First-principles data

With SCAN, we obtain for NbWS2Se2 (P3m1) an average DOS within approximately ±0.4 eV of the Fermi level of 0.372 states/eV per atom.

Calculations on a Ti_Sc center in Ni2Sc (Fd-3m, no. 227) (1 of 8 replaced) with DFT (PBE) yield an average DOS within approximately ±0.4 eV of the Fermi level of 0.911 states/eV per atom.